Simulation summary

According to transition-state theory on optB88-vdW//r2SCAN+rVV10, the reaction [C6H14Si]H* + RuO4 → [C6H14Si]ORuO2(OH)* at a full inhibitor layer of butyl(dimethylamino)dimethylsilane (bound by SiMe2(nBu)(NMe2) + H* → SiC6H15* + C2H7N; 2.1 per nm²), less one molecule per cell, on amorphous SiO2 film surface with an areal OH density of 4.1/nm² (10 Pa gas pressure, 1.45 nm² cell) (remark: not checked against measurements; one patch of a glass that a learned potential made; the slab has a lower form; with estimated vibrations) has a log10 of the net rate per site in s⁻¹, ignoring competing reactions (150 °C) of -5.5, a log10 of the net rate per site in s⁻¹, ignoring competing reactions (250 °C) of -4.5 and a log10 of the net rate per site in s⁻¹, ignoring competing reactions (350 °C) of -5.4.